First-principles data

| Crystal | Space group | Case | Theory | E$_{f}$ [eV atom⁻¹] | observed |
|---|---|---|---|---|---|
| Cu$_{6}$PbSn | Pmm2 | - | r2SCAN | 0.12 | - |
| Mn$_{3}$WO$_{6}$ | R-3 | - | r2SCAN | -2.12 | - |
| Ca$_{4}$GeN$_{4}$ | P2$_{1}$/c | - | r2SCAN | -0.99 | - |
| Sr$_{3}$Ga$_{2}$O$_{6}$ | P2$_{1}$/c | - | HSE06 | -2.46 | - |
| Y$_{24}$Cu$_{7}$NiO$_{48}$ | P-1 | - | r2SCAN+U | -3.13 | - |
| Hf$_{2}$Fe$_{3}$Si | P6$_{3}$/mmc | - | r2SCAN | -0.48 | - |
| V$_{2}$Se | P4/nmm | - | r2SCAN+rVV10 | -0.54 | - |
| KV$_{5}$Se$_{8}$ | Cm | - | r2SCAN+rVV10 | -1.08 | - |
| MoTeSe | P-3m1 | - | optB86b-vdW | -0.44 | - |
| Na$_{6}$PdSn$_{2}$ | R-3m | - | LDA | -0.19 | - |
| Mg$_{17}$AgAl$_{11}$ | Cm | - | r2SCAN | -0.03 | - |
| Pb$_{3}$SnTe$_{4}$ | P4/mmm | - | HSEsol | -0.40 | - |
| Zr15Fe16Co16 | Imm2 | no spin | r2SCAN | 0.09 | - |
| chalcopyrite magnesium germanium diarsenide | - | - | HSE06+D3 | -0.30 | - |
| Zn$_{2}$Ga$_{2}$S$_{5}$ | R3m | - | r2SCAN+rVV10 | -0.77 | - |
| Hf$_{12}$Zn$_{12}$SiN$_{4}$ | F-43m | treated as non-magnetic | r2SCAN | -0.67 | - |
| Sc3RuSi3 | Pnma | - | r2SCAN | -0.92 | - |
| K2NaAlAs2 | Ibam | - | r2SCAN+rVV10 | -0.73 | - |
| Mg$_{6}$CdIn | P-6m2 | - | r2SCAN | -0.09 | - |
| CrVO4-type vanadium(III) orthophosphate | - | - | HSE06 | -2.58 | - |
| Co2Ge3Se3 | R-3 | no spin | r2SCAN+rVV10 | -0.34 | - |
| ScPtIn | P-62m | - | r2SCAN+rVV10 | -1.02 | - |
| ilmenite-type nickel titanium oxide | - | - | r2SCAN+U | -2.48 | formation enthalpy -1202.4 kJ/mol, or -2.4924 eV/atom (298 K) |
| La2Sc2O | P4/mmm | - | r2SCAN+rVV10 | -1.15 | - |